First-principles data

beryllium zinc sulfide (BeZnS2) (P-4m2, no. 115), -1.2% uniaxial deformation along [001]; GGA-PBEsol; hole mass (harmonic mean over directions) 0.429 m_e; shear modulus (Hill average) 46.56 GPa; Young's modulus (Hill average) 119.1 GPa; elastic constant C11 158.0 GPa; elastic constant C12 38.30 GPa
ScInSi2O7 (C2, no. 5); GGA-PBEsol; hole mass (harmonic mean over directions) 2.221 m_e; shear modulus (Hill average) 66.87 GPa; Young's modulus (Hill average) 176.6 GPa; highest zone-centre vibration of the computed cell 1127 cm⁻¹; energy of mixing from Sc2Si2O7 and In2Si2O7 in the C2/m structure 3.440 meV/atom; Poisson's ratio (Hill average) 0.320
HfSiC2 (R3m, no. 160); PBE+SOC; hole mass (harmonic mean over directions) 1.119 m_e
MgGeN2 (R-3m, no. 166), +1.5% equibiaxial strain in (0001); GGA-PBEsol (remark: doubtful); hole mass (harmonic mean over directions) 0.579 m_e
InAlP2 (P-4m2); GLLB-SC; hole mass (harmonic mean over directions) 0.310 m_e
zinc oxide (ZnO) (F-43m, no. 216), +2.4% uniaxial deformation along [110]; DFT-LDA; hole mass (harmonic mean over directions) 0.325 m_e; energy relative to the unstrained cell 2.265 meV/atom; uniaxial stress, positive in tension 2.632 GPa; vs experimental value: unstrained ZnO (wurtzite, P63mc): hole mass 0.59 m_e
rocksalt BaSe (Fm-3m, no. 225), under 3 GPa; DFT-LDA; hole mass (harmonic mean over directions) 0.412 m_e
Li2CAs2 (I4/mmm, no. 139); GGA-PBEsol (remark: doubtful); hole mass (harmonic mean over directions) 0.204 m_e
zincblende BP (F-43m, no. 216), +2.4% biaxial strain parallel to (001), zero out-of-plane strain; GFN1-xTB (tight binding); hole mass (harmonic mean over directions) 0.222 m_e; energy relative to the unstrained cell 16.22 meV/atom; mean in-plane stress, positive in tension 8.578 GPa
indium aluminum nitride (InAlN2) (P3m1, no. 156); PBE+D3; hole mass (harmonic mean over directions) 0.404 m_e
zincblende SiC, -1.2% uniaxial deformation along [110]; MS2; hole mass (harmonic mean over directions) 0.508 m_e; energy relative to the unstrained cell 2.354 meV/atom; uniaxial stress, positive in tension -6.021 GPa; vs experimental value: unstrained SiC (3C, F-43m): hole mass 0.45 m_e
KLaO2 (R-3m); GGA-PBEsol (remark: doubtful); hole mass (harmonic mean over directions) 1.469 m_e